La₄Gd₄Cu₄ZrTiO₂₀ (P-1) by r2SCAN+U -> net spin moment 0.00 Bohr magnetons per atom
HfZrO₂ (P321) by DFT (r2SCAN) -> net spin moment 0.00 Bohr magnetons per atom
NaCu₃S₈ (R-3) by DFT (r2SCAN) (remark: the magnetic order is undecided) -> net spin moment 0.04 Bohr magnetons per atom
Ba₄Sr₄PbFe₄Sn₂O₁₆Cl₆ (P-4m2) by r2SCAN+U -> net spin moment 0.00 Bohr magnetons per atom
Lu₂TeS₂ (Immm) by r2SCAN+rVV10 -> net spin moment 0.00 Bohr magnetons per atom
LiBiSiS₄ (P4/nnc) by DFT (r2SCAN) -> net spin moment 0.00 Bohr magnetons per atom
Lu₃HfPt₄Sn₄ (P-62m) by DFT (r2SCAN) -> net spin moment 0.00 Bohr magnetons per atom
manganese monoselenide (P6₃/mmc) by hybrid DFT (HSE06) -> net spin moment 0.00 Bohr magnetons per atom
Sr4Ti3Nb2O15 (R-3m) by DFT (r2SCAN) -> net spin moment 0.00 Bohr magnetons per atom
RbBaSnNbO₆ (P6₃mc) by DFT (r2SCAN) -> net spin moment 0.00 Bohr magnetons per atom
BaTiHO₂ (P4/mbm) by DFT (r2SCAN) -> net spin moment 0.00 Bohr magnetons per atom
Lu₄GeMo₃O₁₄ (R3) by r2SCAN+U -> net spin moment 0.00 Bohr magnetons per atom